Simulation summary

We ran r2SCAN+rVV10 on the reaction Zr* + 4 F* + 2 N2H4(g) → ZrF4(N2H4)2(g) at the added Zr atom (originally bonded to 6 F) on β-ZrF₄(100) bearing one additional ZrF₄ unit (in-plane supercell area: 1.54 nm2) (remark: not checked against measurements) and found that its overall reaction energy per atom removed is -0.21 eV. We ran HSE06-D3(BJ)//r2SCAN+rVV10 on the reaction Sc* + 3 F* + pyridine(g) → Sc vacancy + ScF3(py)(g) (py = pyridine) at a top Sc atom (originally bonded to 6 F) on hexacoordinate site on the (100) face of ScF₃ (in-plane supercell area: 1.62 nm2) (remark: not checked against measurements; includes a rearrangement of the surface; the vacancy's form may be peculiar to r2SCAN+rVV10) and found that its overall reaction energy per atom removed is 3.49 eV. We ran RPBE//r2SCAN+rVV10 on the reaction Pb* + 2 F* + 2 Al(CH3)3(g) → Pb vacancy + Pb(CH3)2(g) + 2 AlF(CH3)2(g) at a top Pb atom (originally bonded to 7 F) on β-PbF2(111) (1.35 nm² cell) (remark: r2SCAN+rVV10 missed its lab check on which materials etch; may include a rearrangement of the surface; the vacancy's form may be peculiar to r2SCAN+rVV10) and found that its overall reaction energy per atom removed is 1.90 eV. When the reaction In* + 3 F* + 3 Hdmae(g) → In vacancy + In(dmae)3(g) + 3 HF(g) (dmae = 2-dimethylaminoethoxide) at a top In atom (originally bonded to 3 O and 3 F) on fluorinated bixbyite In2O3(111), with 3.4 F per nm² (1.78 nm² cell) is calculated with ωB97M-V//r2SCAN+rVV10 (remark: r2SCAN+rVV10 missed its lab check on which materials etch), the overall reaction energy per atom removed is 5.74 eV. We ran rev-vdW-DF2//r2SCAN+rVV10 on the reaction Cu* + Cl* + pyridine(g) → Cu vacancy + CuCl(py)(g) (py = pyridine) at a top Cu atom (originally bonded to 3 Cl) on CuCl(110) (1.60 nm² cell) (remark: not checked against measurements; the whole slab distorted, so it may not be the real surface) and found that its overall reaction energy per atom removed is 0.47 eV. When the reaction Ga* + 3 F* + 2 H2O(g) → Ga vacancy + GaF(OH)2(g) + 2 HF(g) at a top Ga atom (originally bonded to 5 F) on GaF₃(01-12) surface at its five-coordinated site (in-plane supercell area: 2.01 nm2) is calculated with ωB97M-V//r2SCAN+rVV10 (remark: r2SCAN+rVV10 missed its lab check on which materials etch), the overall reaction energy per atom removed is 4.92 eV. We ran RPBE//r2SCAN+rVV10 on the etch reaction SnF4(s) + 4 HCOOH(g) → Sn(HCOO)4(g) + 4 HF(g) of SnF₄ (bulk) (I4/mmm) (remark: only r2SCAN+rVV10 has a lab check's verdict) and found that its overall reaction energy per atom removed is 0.67 eV. We ran rev-vdW-DF2//r2SCAN+rVV10 on the reaction Hf* + 4 F* + C2H6(g) → Hf vacancy + HfF3(C2H5)(g) + HF(g) at a top Hf atom (originally bonded to 6 F; already out on the surface, 6.3 Å from its lattice site) on F-covered monoclinic HfO₂(-111), 18.3 F atoms/nm² (1.31 nm² cell of a rebuilt version of the surface) (remark: r2SCAN+rVV10 missed its lab check on which materials etch; the surface has many rebuilt forms, and lower ones may exist; the surface is metastable, as it has a lower form) and found that its overall reaction energy per atom removed is 4.29 eV.